- monoclinic HfO2 (P21/c), Sc on Hf's site next to W on Hf's site, charge 0, spin 1/2, about C1 symmetry, nucleus: Sc with 7 O at 2.05 to 2.31 Å, part of the defect, 3.26 Å from the atom with the most spin: HSE (remark: transition-metal guests' couplings missed their lab check) A(⁴⁵Sc) principal value of smallest magnitude 7.85 MHz, middle-magnitude principal ⁴⁵Sc HFCC 8.50 MHz, largest-magnitude principal value of the ⁴⁵Sc hyperfine tensor 11.2 MHz, ⁴⁵Sc hyperfine A_iso (core-polarization term) -0.13 MHz